Simulation summary

AgAuIn in P4/nmm by DFT (r2SCAN) → average Bader volume of Ag 19.0 Å³, average Bader volume of Au 21.5 Å³, average Bader volume of In 17.7 Å³
rhombohedral Ga4B6O15 in R3 by DFT (r2SCAN) → K/G 1.67, P-wave velocity VP 6.98 km s⁻¹, speed of sound (transverse waves) 4.03 km s⁻¹, average sound velocity 4.47 km s⁻¹, ΘD 605 K, minimum lattice contribution to the thermal conductivity 1.7 W/m-K
triclinic C16H8N2 in P-1 by hybrid DFT (HSE06) → calculated smallest direct band-gap energy Eg,dir 2.08 eV, calculated band gap with SOC 2.00 eV
monoclinic CuTc3Ce2 in C2/m by DFT (r2SCAN) → interband ε2 at 0.5 eV 99, interband ε2 at 0.75 eV 77, interband ε2 at 1 eV 68, interband ε2 at 1.25 eV 60, interband ε2 at 1.5 eV 51, interband ε2 at 2 eV 35
monoclinic PdSO4 in Cc by r2SCAN+rVV10 → S–O nearest-neighbor distance 1.48 Å, Pd–O nearest-neighbor distance 2.01 Å
C9H12LiNO3 in P-1 by r2SCAN+rVV10 → energy separation between the two highest valence bands 0.06 eV
orthorhombic Ba3CO3Cl4 in Pnma by r2SCAN shifted to the HSE06 gap → direct-transition absorption onset at α = 1 × 10⁴ cm⁻¹ 7.16 eV, calculated onset energy in excess of the band gap Eg 0.65 eV, direct-transition absorption onset at α = 10 × 10⁴ cm⁻¹ 7.56 eV, α_dir(589 nm) 0.00 per μm, η_max of an ideal 0.5 μm thick solar cell (direct transitions only) 0.0 %
trigonal TcLiNaF6 in P-31c by DFT (r2SCAN) → average Bader volume of Na 8.3 Å³, average Bader volume of Li 2.9 Å³, average Bader volume of Tc 10.5 Å³, average Bader volume of F 15.3 Å³
telluropalladinite (Pd9Te4) by DFT (r2SCAN) → elastic tensor component C46 -5.0 GPa
tetragonal Cr2LaSi2C in P4/mmm by DFT (r2SCAN) → magnitude of e²qQ/h at the Cr site 15.5 MHz, position of the highest-frequency peak in the chromium NQR spectrum 7.75 MHz, electric field gradient Vzz at Si 2.66 ×10²¹ V/m², asymmetry parameter of the electric field gradient at Si 0.00, electric field gradient Vzz at C 2.27 ×10²¹ V/m², asymmetry parameter of the electric field gradient at C 0.00
Mg3VIr4 in P4/mmm by DFT (r2SCAN) → volume per atom 14.3 Å³/atom
monoclinic ScCeNa2Cl8 in P2/m by r2SCAN+U → magnitude of e²qQ/h at the Sc site 15.8 MHz, position of the highest-frequency peak in the scandium NQR spectrum 3.37 MHz